DFT results

Q: What does mBEEF give for Fe6 Hf1 Sn6 (10-11) in P6/mmm, no. 191 (thickness t = 12.2 Å) (remark: not the ground state)?
A: The workfunction is 4.5 eV.

Q: What does PET-OMat-S (machine-learned potential) give for As4 Fe4 Se3 Te1 in P1, no. 1?
A: The Voigt–Reuss–Hill shear modulus is 86.80 GPa, the Hill-averaged Young's modulus is 213.9 GPa, the highest Γ-point phonon frequency of the simulation cell is 357.5 cm⁻¹, the mixing energy relative to FeAsTe and FeAsSe in the P21/c structure is 15.52 meV/atom, the ν (Hill average) is 0.232 and the isotropic aggregate V_P is 5.794 km/s.

Task: estimate the SevenNet-l3i5 (machine-learned potential) result for Ir1 Pd1 Yb1 in Imma, no. 74.
Answer: incompressibility 146 GPa

Q: What does r2SCAN give for Cr6 Pt1 Rh5 (001) in Immm, no. 71 (thickness t = 11.2 Å)?
A: The magnetization M is 1.5 μB/atom.

Task: estimate the PBEsol result for Au3 Co1 Ni3 in Imm2, no. 44.
Answer: DOS near E_F (about ±0.4 eV) 1.212 states/eV per atom, near-E_F spin polarization -50.48 % and highest spin magnetic moment among all atomic sites 1.805 μ_B

Q: What does PBEsol give for Zr3Ta2AlC2 in P3m1?
A: The ΔE_f is -0.5 eV per atom.

Q: What does MACE-MPA-0+D3(BJ) (machine-learned potential) give for As1 Cl1 Se1 in P21/m, no. 11?
A: The wavenumber of the lowest-lying optical phonon at the Brillouin zone centre (negative if imaginary) is 52.82 cm⁻¹.

Task: estimate the HSE06 result for Al2 As4 Sr3 in C2/c, no. 15.
Answer: calculated bandgap energy 1.8 eV

Q: What does PBEsol give for the (100) surface of Rb2RuCl5Br in I4mm (14.1 Å film)?
A: The workfunction is 5.8 eV.

Task: estimate the HSE06 result for O6 Pt1 Sr1 Te1 (11-20) in P312, no. 149 (thickness t = 7.9 Å).
Answer: E_vac − E_CBM 4.7 eV

Q: What does PBEsol give for Ga2 Ge2 O7 in P21/c, no. 14 (remark: doubtful)?
A: The directional harmonic mean hole mass ⟨1/m_h*⟩⁻¹ is 2.190 m₀.

Task: estimate the r2SCAN+SOC result for the (10-11) surface of Na2ThAs2 in P-3m1 (13.7 Å film).
Answer: ionization energy 4.5 eV

Q: What does PBEsol give for Al2 Pd5 in P-1, no. 2?
A: The DOS near E_F (about ±0.4 eV) is 0.406 states/eV per atom.

Q: What does PBEsol give for Cr1 Fe2 V1 (110) in F-43m, no. 216 (thickness t = 6.0 Å) (remark: doubtful)?
A: The mean nearest-neighbour distance is 2.363 Å, the geometric slab thickness excluding atomic radii is 3.962 Å and the minimum nearest-neighbour distance is 2.314 Å.

Task: estimate the HISS result for Ag2 Ni1 O2 Se2 Sr2 (100) in I4/mmm, no. 139 (thickness t = 5.9 Å) (remark: doubtful).
Answer: calculated bandgap energy 0.7 eV

Q: What does revTPSS give for Al2 As1 B4 P3 Sb2 in Cm, no. 8?
A: The calculated bandgap energy is 0.4 eV.

Q: What does WC give for Al5 W2 (100) in P4/mbm, no. 127 (thickness t = 13.7 Å) (remark: doubtful: it includes the strain energy of another functional's geometry)?
A: The surface energy γ is 2.2 J m⁻².

Q: What does PBEsol give for In2 Te1 (001) in C2/m, no. 12 (thickness t = 12.4 Å)?
A: The mean nearest-neighbour distance is 3.008 Å, the geometric slab thickness excluding atomic radii is 10.06 Å and the minimum nearest-neighbour distance is 2.881 Å.

Task: estimate the HISS result for NaMgCuF6 in P312.
Answer: calculated bandgap energy 5.1 eV

Q: What does rev-vdW-DF2 give for the point defect Sb_Pt (next to 6 S) in a sheet of Pt3 S5 Se1 (sublattice concentration 1/9) (remark: doubtful: it includes the strain energy of another functional's geometry)?
A: The substitution energy E_sub is 0.8 eV.

Q: What does rigid-ion Morse (force field) give for Mg1 O2 Zn1 (100) in P-4m2, no. 115 (thickness t = 11.3 Å)?
A: The surface energy γ is 1.3 J m⁻².

Task: estimate the WC result for Hg2 S3 Se1 Zn2 (010) in Cm, no. 8 (thickness t = 6.0 Å).
Answer: ionization energy 5.7 eV

Task: estimate the MACE-MPA-0+D3(BJ) (machine-learned potential) result for the point defect V_P⁰ in Al2 N1 P1 in R3m, no. 160 (pure-element reservoirs, 52-atom supercell).
Answer: energy of formation 1.7 eV

Q: What does PBEsol give for Sn substituting for In (next to 4 Sb) in In3NSb2 in I-4m2 (1 in 15)?
A: The DOS near E_F (about ±0.4 eV) is 0.270 states/eV per atom.